Q: What does r2SCAN meta-GGA give for InPt12Cr3 (#123)?
A: The states at the Fermi level per eV per atom of its element (Cr 3d) is 1.48, the states at the Fermi level per eV per atom of its element (Pt 5d) is 1.00, the states at the Fermi level per eV per atom of its element (In 5s) is 0.048 and the states at the Fermi level per eV per atom of its element (In 5p) is 0.11.

Task: estimate the r2SCAN meta-GGA result for CuPtSrAs2 (#129).
Answer: states at the Fermi level per eV per atom of its element (Sr 4d) 0.14, states at the Fermi level per eV per atom of its element (Pt 5d) 0.25, states at the Fermi level per eV per atom of its element (Cu 3d) 0.11, states at the Fermi level per eV per atom of its element (As 4s) 0.023 and states at the Fermi level per eV per atom of its element (As 4p) 0.31

Task: estimate the r2SCAN meta-GGA result for Zr4Sb2AsP (#164).
Answer: states at the Fermi level per eV per atom of its element (Zr 4d) 0.47, states at the Fermi level per eV per atom of its element (Sb 5s) 0.005, states at the Fermi level per eV per atom of its element (Sb 5p) 0.041, states at the Fermi level per eV per atom of its element (As 4s) 0.001, states at the Fermi level per eV per atom of its element (As 4p) 0.025 and states at the Fermi level per eV per atom of its element (P 3p) 0.023

Q: What does r2SCAN meta-GGA give for AlZn2Mn (#123)?
A: The states at the Fermi level per eV per atom of its element (Mn 3d) is 0.57, the states at the Fermi level per eV per atom of its element (Zn 3d) is 0.009 and the states at the Fermi level per eV per atom of its element (Al 3p) is 0.25.